DFT results

Crystal & Symmetry & Case & Functional & Remark & Result \\
\hline
rhombohedral CrTaC2 (10-10) & R-3m, rhombohedral & t_film = 5.3 Å & DFT-PBEsol & - & density of states within about 0.2 eV of the Fermi level 0.502 states/eV per atom; spin polarisation near the Fermi level 2.45 %; largest spin moment on one atom 0.636 μB \\
FeNiP4 & P2/m & (110) surface, 5.0 Å film & DFT-r2SCAN & doubtful & density of states within about 0.2 eV of the Fermi level 0.349 states/eV per atom \\
orthorhombic Fe2PtNi (110) & Pmmm, orthorhombic & t_film = 4.2 Å & DFT-PBE & - & density of states within about 0.2 eV of the Fermi level 1.060 states/eV per atom; spin polarisation near the Fermi level -62.00 %; largest spin moment on one atom 3.129 μB \\
marcasite-type chromium diantimonide (001) & - & t_film = 6.3 Å & DFT-PBEsol & not the ground state & density of states within about 0.2 eV of the Fermi level 0.584 states/eV per atom; spin polarisation near the Fermi level 0.58 %; largest spin moment on one atom 3.410 μB \\
hexagonal VSe (vanadium monoselenide) & P63/mmc, hexagonal & (10-10) face, t_film = 6.3 Å & DFT-PBEsol & - & density of states within about 0.2 eV of the Fermi level 1.006 states/eV per atom \\
Mo4ReS10 & Cm & sheet, 2 layers & vdW-DF-cx & - & density of states within about 0.2 eV of the Fermi level 0.375 states/eV per atom \\
trigonal CoCuAl3 (11-20) & P3m1, trigonal & t_film = 4.0 Å & DFT-PBEsol & - & density of states within about 0.2 eV of the Fermi level 0.794 states/eV per atom \\
Ni3IrGe2Si2 & I4mm & (100) surface, 4.6 Å film & DFT-PBE & doubtful & density of states within about 0.2 eV of the Fermi level 0.437 states/eV per atom \\
AgAl6 & C2/m & - & DFT-PBEsol & - & density of states within about 0.2 eV of the Fermi level 0.374 states/eV per atom \\
Pd & Fm-3m & - & DFT-r2SCAN & - & density of states within about 0.2 eV of the Fermi level 1.982 states/eV per atom; mean Fermi velocity 3.019 10⁵ m/s \\
delta-titanium mononitride (001) & - & t_film = 4.2 Å & DFT-PBE & - & density of states within about 0.2 eV of the Fermi level 0.570 states/eV per atom \\
tetragonal HfTi2N3 (110) & I4/mmm, tetragonal & t_film = 8.7 Å & r2SCAN+rVV10 & - & density of states within about 0.2 eV of the Fermi level 0.464 states/eV per atom \\
orthorhombic ordered W0.5Mo0.5 (010) & Cmmm, orthorhombic & t_film = 13.5 Å & DFT-PBEsol & doubtful & density of states within about 0.2 eV of the Fermi level 0.709 states/eV per atom \\
orthorhombic IrPtGe2 & Pmn21, orthorhombic & - & r2SCAN+rVV10 & - & density of states within about 0.2 eV of the Fermi level 0.137 states/eV per atom \\
rhombohedral Ca2N (dicalcium nitride) & R-3m, rhombohedral & - & PBE+D3(BJ) & - & density of states within about 0.2 eV of the Fermi level 0.304 states/eV per atom; mean Fermi velocity 4.591 10⁵ m/s \\
eta-AuSn4 (001) & Ccce, orthorhombic & t_film = 6.5 Å & optB88-vdW & doubtful & density of states within about 0.2 eV of the Fermi level 0.575 states/eV per atom \\
monoclinic NbWS2Se2 & Pm, monoclinic & atomically thin sheet, 1 layer thick & DFT-PBEsol & - & density of states within about 0.2 eV of the Fermi level 0.409 states/eV per atom \\
corundum-type Ti2O3 & R-3c & (0001) surface, 4.7 Å film & DFT-r2SCAN & - & density of states within about 0.2 eV of the Fermi level 0.656 states/eV per atom \\
tetragonal ThCo2Si2 & I4/mmm, tetragonal & - & DFT-PBEsol & - & density of states within about 0.2 eV of the Fermi level 0.748 states/eV per atom; spin polarisation near the Fermi level 31.90 %; shear modulus (Hill average) 83.30 GPa; Young's modulus (Hill average) 213.7 GPa; elastic constant C11 260.6 GPa; elastic constant C12 90.15 GPa \\
CrAs & - & (010) film, about 7 Å thick, with P for the outermost As & DFT (LDA) & - & density of states within about 0.2 eV of the Fermi level 0.817 states/eV per atom; spin polarisation near the Fermi level 28.88 %; largest spin moment on one atom 2.495 μB \\
hexagonal AlCo & P-6m2, hexagonal & - & DFT-PBEsol & - & density of states within about 0.2 eV of the Fermi level 0.666 states/eV per atom; mean Fermi velocity 4.407 10⁵ m/s; spin polarisation near the Fermi level -11.65 %; largest spin moment on one atom 0.626 μB \\
tetragonal ordered Al0.5In0.5 (101) & P4/mmm, tetragonal & t_film = 7.7 Å & DFT (LDA) & - & density of states within about 0.2 eV of the Fermi level 0.430 states/eV per atom \\
SnCu & - & thin (10-10)-oriented layer, about 7 Å thick, with bismuth in place of the outermost tin & optB88-vdW & doubtful & density of states within about 0.2 eV of the Fermi level 0.276 states/eV per atom \\
orthorhombic FeCoPtNi (110) & Pmm2, orthorhombic & t_film = 4.2 Å & DFT-PBEsol & - & density of states within about 0.2 eV of the Fermi level 1.037 states/eV per atom; spin polarisation near the Fermi level -58.88 %; largest spin moment on one atom 2.880 μB \\